r2SCAN run on Hf2ZnN (space group R-3m), (11-20) surface, 6.4 Å film finished: mean distance to the nearest neighbour = 2.288 Å, distance between the film's outermost nuclei = 4.784 Å, shortest distance between two atoms = 2.065 Å
PBEsol run on UIrSi3 (space group I4mm), (100) surface, 8.2 Å film finished: mean distance to the nearest neighbour = 2.461 Å, distance between the film's outermost nuclei = 6.499 Å, shortest distance between two atoms = 2.280 Å
PBEsol run on BaMnCoP2, slab cut parallel to the (100) plane, about 8 Å thick, with Ni for the outermost Mn finished: mean distance to the nearest neighbour = 2.371 Å, height between the outermost atoms = 5.982 Å, distance from a replaced site to the nearest atom of the rest of the film = 2.117 Å
PBEsol run on Hf2Co3Ge, slab cut parallel to the (10-10) plane, about 9 Å thick (on the ordered crystal's own axes), with Ni for the outermost Co finished: mean distance to the nearest neighbour = 2.477 Å, height between the outermost atoms = 7.287 Å, distance from a replaced site to the nearest atom of the rest of the film = 2.399 Å
r2SCAN run on CaYPt2 (space group Amm2), (110) surface, 10.0 Å film finished: mean distance to the nearest neighbour = 2.816 Å, distance between the film's outermost nuclei = 8.844 Å, shortest distance between two atoms = 2.757 Å
PBEsol run on Cu4Al, slab cut parallel to the (110) plane, about 12 Å thick ({210} on the underlying cubic axes), with Pt for the outermost Cu finished: mean distance to the nearest neighbour = 2.500 Å, height between the outermost atoms = 11.26 Å, distance from a replaced site to the nearest atom of the rest of the film = 2.460 Å
r2SCAN run on Zr3Ni2Si4 (space group C2/m), (010) surface, 7.8 Å film finished: mean distance to the nearest neighbour = 2.413 Å, distance between the film's outermost nuclei = 6.160 Å, shortest distance between two atoms = 2.182 Å
r2SCAN run on YbAg2Si2 (space group I4/mmm), (100) surface, 8.3 Å film finished: mean distance to the nearest neighbour = 2.541 Å, distance between the film's outermost nuclei = 6.394 Å, shortest distance between two atoms = 2.247 Å
r2SCAN run on Ca3Sn (space group P63/m), (10-10) surface, 12.4 Å film finished: mean distance to the nearest neighbour = 3.309 Å, distance between the film's outermost nuclei = 12.07 Å, shortest distance between two atoms = 3.233 Å
r2SCAN run on Nb4ZnSi (space group P4/mcc), (101) surface, 5.9 Å film finished: mean distance to the nearest neighbour = 2.593 Å, distance between the film's outermost nuclei = 4.315 Å, shortest distance between two atoms = 2.512 Å
r2SCAN run on TiV3 (space group Cmcm), (001) surface, 8.4 Å film finished: mean distance to the nearest neighbour = 2.408 Å, distance between the film's outermost nuclei = 6.392 Å, shortest distance between two atoms = 2.325 Å
r2SCAN run on Ti2Ru3Ni2Al3 (space group P4mm), (110) surface, 6.4 Å film finished: mean distance to the nearest neighbour = 2.510 Å, distance between the film's outermost nuclei = 4.399 Å, shortest distance between two atoms = 2.394 Å
PBEsol run on SnGeSeTe (space group R3m), (010) surface, 10.4 Å film finished: mean distance to the nearest neighbour = 2.675 Å, distance between the film's outermost nuclei = 8.384 Å, shortest distance between two atoms = 2.624 Å
PBEsol run on YFePdSi2 (space group I-4m2), (100) surface, 11.8 Å film finished: mean distance to the nearest neighbour = 2.453 Å, distance between the film's outermost nuclei = 10.21 Å, shortest distance between two atoms = 2.282 Å
HSE06 run on Sc2AlNbO7 (space group Cm), (010) surface, 13.3 Å film finished: mean distance to the nearest neighbour = 1.842 Å, distance between the film's outermost nuclei = 12.32 Å, shortest distance between two atoms = 1.748 Å
r2SCAN run on ZrPd7As2 (space group I4/mmm), (100) surface, 4.0 Å film finished: mean distance to the nearest neighbour = 2.522 Å, distance between the film's outermost nuclei = 2.538 Å, shortest distance between two atoms = 2.467 Å
PBEsol run on Cr3Pd2, slab cut parallel to the (110) plane, about 8 Å thick, with V for the outermost Cr finished: mean distance to the nearest neighbour = 2.385 Å, height between the outermost atoms = 6.021 Å, distance from a replaced site to the nearest atom of the rest of the film = 2.382 Å
PBEsol run on WPt2, slab cut parallel to the (010) plane, about 8 Å thick, with Ir for the outermost Pt finished: mean distance to the nearest neighbour = 2.649 Å, height between the outermost atoms = 5.760 Å, distance from a replaced site to the nearest atom of the rest of the film = 2.635 Å
r2SCAN run on BaFe2Si2 (space group I4/mmm), (101) surface, 7.6 Å film finished: mean distance to the nearest neighbour = 2.509 Å, distance between the film's outermost nuclei = 5.727 Å, shortest distance between two atoms = 2.289 Å
PBEsol run on Ag2PO4 (space group Fddd), (001) surface, 5.9 Å film finished: mean distance to the nearest neighbour = 1.714 Å, distance between the film's outermost nuclei = 5.274 Å, shortest distance between two atoms = 1.535 Å
HSE06 run on BeCd2SeTe2 (space group I-4m2), (100) surface, 8.5 Å film finished: mean distance to the nearest neighbour = 2.520 Å, distance between the film's outermost nuclei = 6.904 Å, shortest distance between two atoms = 2.382 Å
PBEsol run on Sc2Fe3Al (space group P63/mmc), (10-10) surface, 8.6 Å film finished: mean distance to the nearest neighbour = 2.478 Å, distance between the film's outermost nuclei = 7.252 Å, shortest distance between two atoms = 2.205 Å
r2SCAN run on Cu4Al3 (space group R3m), (11-20) surface, 4.1 Å film finished: mean distance to the nearest neighbour = 2.473 Å, distance between the film's outermost nuclei = 2.900 Å, shortest distance between two atoms = 2.321 Å
r2SCAN run on Y3Au2Zn (space group P4/mmm), (110) surface, 5.0 Å film finished: mean distance to the nearest neighbour = 2.914 Å, distance between the film's outermost nuclei = 2.670 Å, shortest distance between two atoms = 2.889 Å
r2SCAN run on MoRh2Zn (space group P4/mmm), (110) surface, 7.9 Å film finished: mean distance to the nearest neighbour = 2.597 Å, distance between the film's outermost nuclei = 6.297 Å, shortest distance between two atoms = 2.545 Å
r2SCAN run on CoPt2O6 (space group P-31m), (10-11) surface, 12.0 Å film finished: mean distance to the nearest neighbour = 1.954 Å, distance between the film's outermost nuclei = 11.57 Å, shortest distance between two atoms = 1.859 Å
r2SCAN run on Ta2WMo8 (space group C2/m), (100) surface, 15.5 Å film finished: mean distance to the nearest neighbour = 2.688 Å, distance between the film's outermost nuclei = 14.55 Å, shortest distance between two atoms = 2.646 Å
HSE06 run on Ca3Ag2F8 (space group P2/m), (100) surface, 6.7 Å film finished: mean distance to the nearest neighbour = 2.262 Å, distance between the film's outermost nuclei = 4.845 Å, shortest distance between two atoms = 2.252 Å
PBEsol run on U2Pd2Sn (space group P4/mbm), (100) surface, 3.7 Å film finished: mean distance to the nearest neighbour = 2.738 Å, distance between the film's outermost nuclei = 2.748 Å, shortest distance between two atoms = 2.608 Å
HSE06 run on cadmium sulfide (space group P42/mnm), (100) surface, 10.6 Å film finished: mean distance to the nearest neighbour = 2.480 Å, distance between the film's outermost nuclei = 8.334 Å, shortest distance between two atoms = 2.422 Å
HSE06 run on FrTlCl3 (space group Fm-3m), (110) surface, 15.6 Å film finished: mean distance to the nearest neighbour = 2.851 Å, distance between the film's outermost nuclei = 14.95 Å, shortest distance between two atoms = 2.502 Å
PBEsol run on MnAlSi (space group P4/nmm), (001) surface, 11.4 Å film finished: mean distance to the nearest neighbour = 2.462 Å, distance between the film's outermost nuclei = 9.298 Å, shortest distance between two atoms = 2.400 Å